transition-state theory on optB88-vdW//r2SCAN+rVV10 gives the reaction Mo(C6H6)2 → C12H11Mo* + H* (by C-H scission) on clean ruthenium (0001) surface (1.01 nm² cell, gas at 10 Pa) (remark: r2SCAN+rVV10 missed its lab check on sticking probabilities; crowded by its periodic images; the adsorbed molecule has a nearly broken bond) an Arrhenius activation energy of the surface reaction starting from the adsorbed state at 250 °C of 1.01 eV and a log k (base 10, k in s⁻¹) for the surface reaction from the adsorbed state at 250 °C of 4.2.
TASK on r2SCAN+rVV10 geometries gives a shorted capacitor of polar (Pca21) Hf0.5Zr0.5O2 (001) between W(110) electrodes (8 cation planes thick, ordered alloy, bcc W strained to fit the film, abrupt single-domain model, polarization counted from cubic fluorite, with Al in place of all the outermost cations and 1/2 O removed for each outermost cation at its top interface, polarized toward the top interface) (remark: the same calculation in HSE06 missed its lab check) an n-type Schottky barrier with polarisation pointing away from the interface of 1.92 eV, an electron Schottky barrier height with polarization pointing toward the interface of 1.74 eV, a hole injection barrier at the electrode from which the polarization points away of 3.43 eV and a p-type Schottky barrier with polarisation pointing towards the interface of 3.61 eV.
r2SCAN + a Boltzmann size-effect model gives lutetium monosilicide (LuSi) [Cmcm, no. 63] ((010) top surface, current along [001], single crystal with fully diffuse surfaces) (remark: not checked against measurements; its bulk resistivity comes from a calculation that missed its lab check) a resistivity at 295 K for a film thickness of 5 nm of 13.9 μΩ-cm, a resistivity at 295 K for a film thickness of 10 nm of 11.6 μΩ-cm and a resistivity at 295 K for a film thickness of 20 nm of 10.4 μΩ-cm.
r2SCAN predicts that vacancy-mediated migration of Mo in ditungsten carbide (W2C) [P-31m, no. 162] (on W's site, paired with a vacancy of W) (remark: this method missed its lab check) has an activation energy of diffusion at a fixed vacancy concentration of 2.72 eV.
r2SCAN gives an O atom (bonded to 3 In; 3.50 Å from the defect) at an O vacancy (charge 0; the missing O was bonded to 2 In and 1 Ga; nearest metals In at 1.6 Å, In at 1.8 Å, Ga at 2.8 Å, In at 3.2 Å and In at 3.9 Å) in amorphous phase of In-Ga-Zn-O with 4:1:1 cation stoichiometry (remark: not checked against measurements; a learned potential made the glass; includes a lasting rearrangement of the glass; with the core hole its sign may differ) an O 1s BE shift (initial state only) vs. mean O BE of the defect-free film of -0.66 eV and a change in the atom's initial-state O 1s binding energy on introducing the defect of -0.19 eV.
scalar-relativistic r2SCAN predicts that the cobalt–iodine neutral-atom pair in isolation (lowest electronic state found, head-on collision, by centre-of-mass energy) (remark: not checked against measurements; r2SCAN's free Co atom has a configuration that isn't the lowest in CCSD(T)) has a classical turning point at 1 eV of 1.812 Å, a classical turning point at 3 eV of 1.734 Å, a classical turning point at 10 eV of 1.574 Å, a classical turning point at 30 eV of 1.361 Å and a classical turning point at 100 eV of 1.095 Å.
r2SCAN predicts that Sb substituting for N in β-silicon nitride [P63/m, no. 176] (on the N site with 3 Si neighbours at a mean 1.74 Å, net spin 1 μB at charge +3 and 0 μB at charge +2, in a metastable form at charge +2) (remark: it has rearranged away from the named sites; such barriers missed their lab check, and real ones can be far lower) has a classical barrier for hole capture at charge state +2 (configuration-coordinate diagram) of 0.18 eV and an E_b (Marcus), hole capture, q = +2 of 0.18 eV.
r2SCAN gives an O vacancy in an a-HfO2 stack contacted on both sides by TiN(001) electrodes (2.0 Å from the electrode's outer plane at interface 1, at a site bonded to 2 Hf + 1 Ti, 8.6×10¹³ per cm²) (remark: one site in one model) an electron transfer to the electrode from the defect (QTAIM/Bader), number of electrons of 0.57 and a shortest Hf-Ti distance across the vacancy of 2.94 Å.
LAK on r2SCAN geometries predicts that an O atom (bonded to 1 In, 1 Ga and 1 Zn; 3.23 Å from the defect) at an O vacancy (charge +2; the missing O was bonded to 4 Zn; nearest metals Zn at 2.2 Å, Zn at 2.3 Å, Zn at 2.5 Å, Zn at 2.6 Å and Zn at 2.7 Å) in amorphous phase of In-Ga-Zn-O with 1:3:6 cation stoichiometry (remark: such values missed their lab check; a learned potential made the glass) has an electric quadrupole coupling constant C_Q of the O-17 nucleus of 4.13 MHz.
r2SCAN+rVV10 gives wurtzite Al0.83Sc0.17N alloyed with La at 2.08% of the cation sites (stress-free, one quasi-random Al39Sc8LaN48 cell, single domain) (remark: not checked against measurements) an elastic constant C11 of 335 GPa, an elastic constant C12 of 143 GPa, an elastic constant C13 of 124 GPa, an elastic constant C33 of 280 GPa and an elastic constant C44 of 101 GPa.
r2SCAN gives an O atom (bonded to 3 In and 1 Zn; 2.74 Å from the defect) at interstitial H (charge +1; as a hydroxyl; nearest metals Zn at 2.3 Å, Zn at 2.5 Å, In at 2.5 Å, In at 2.6 Å and In at 2.8 Å) in amorphous InGaZnO4 (remark: such values missed their lab check; a learned potential made the glass) an electric quadrupole coupling constant C_Q of the O-17 nucleus of -2.73 MHz and a η (EFG) of 0.81.
B3LYP-D4/C-PCM with no outer waters gives [B(C2O4)(OH)2]⁻ in aqueous solution (tetrahedral, singlet, ligand bound by 2 carboxyl O; ligand, in any protonation state: oxalate) a d(O–H) of the most positively charged hydrogen of 0.967 Å, a zero-point energy correction of 157.6 kJ mol⁻¹ and a number of atoms directly bonded to the boron atom of 4.